First-principles data

formula, symmetry, case, functional, result
ordered CdTe0.875Se0.125, "F-43m, #216", -, "strained cells' levels (r²SCAN, without spin-orbit coupling)", DP constant for holes 2.0 eV
Ca9Pd, "P6_3/mcm, #193", "wavelength: 633, thickness: 10", "r²SCAN, from the optical spectrum", intraband plasma energy ħω_p 2.21 eV